DFT results

| Compound | Symmetry | Case | Method | Remark | Result |
|---|---|---|---|---|---|
| rock-salt ScN (511) | Fm$\bar{3}$m, cubic | - | r²SCAN+rVV10 | may be polar | surface energy σ 3.1 J/m2 |
| α-Mo$_{2}$HfO$_{8}$ | - | Sb-for-Mo substitution (Sb$_\text{Mo}$) | r²SCAN+rVV10, against HSE06's band edges | - | depth of the donor charge transition level from the CBM 3.34 eV; acceptor transition level relative to the valence band maximum 1.60 eV; depth of the defect's deepest level from the nearer band edge 1.60 eV |
| zinc-blende GaN (110) | F$\bar{4}$3m, cubic | slab: large | learned potential, on a structure that it relaxed and DFT didn't | - | ΔE_O* (MLFF energy and relaxation, not DFT-relaxed) 2.65 eV; ΔE_S* (MLFF energy and relaxation, not DFT-relaxed) -0.13 eV; MLIP-predicted adsorption energy difference (O minus S) at the MLIP-optimized geometry without DFT reoptimization 2.777 eV |
| magnesium hafnium nitride MgHfN$_{2}$ | I4$_{1}$/amd, tetragonal | - | HSEsol | - | calculated smallest direct band-gap energy E$_{g}$,dir 1.67 eV; ρ 8.75 g/cm^3; decomposition energy (negative if stable) -147 meV per atom |
| Br6GdNa3 | P21/c, No. 14 | (11-1) slab | r²SCAN+rVV10 | - | surface energy σ 0.3 J/m2 |
| As$_{2}$Te$_{2}$S | R$\bar{3}$m, rhombohedral | Al interstitial (Al$_\text{i}$) | the study of a defect (r²SCAN+rVV10, against HSE06's band edges) | - | ΔH$_{f}$ of the defect at E$_{F}$ = E$_{VBM}$ + E$_{g}$/2 in its most favorable growth limit 1.77 eV; energy to form the interstitial from its elemental reservoir at a mid-gap Fermi level -0.92 eV |
| TaNiSi | Pnma | (210) surface, no spin | r²SCAN | - | surface energy σ 2.4 J/m2 |
| PbCaTeO$_{6}$ | P312, trigonal | - | r²SCAN+rVV10 | - | G-modulus 48 GPa; elastic modulus 125 GPa |
| spinel Al$_{2}$MgS$_{4}$ | - | - | r²SCAN | - | bulk elastic modulus 87 GPa |
| bismuth molybdenum oxide Bi$_{10}$Mo$_{3}$O$_{24}$ | C2, monoclinic | (100) surface | r²SCAN | - | energy of adsorption E$_{ad}$ of H bound to an anion -0.12 eV |
| Ti$_{15}$Sr$_{4}$Ba$_{12}$SiO$_{48}$ | Cm, monoclinic | - | r²SCANh | - | net magnetization 0.0 μB/atom |
| Sr5In3 | I4/mcm | - | revTPSS | - | formation enthalpy -0.3 eV per atom |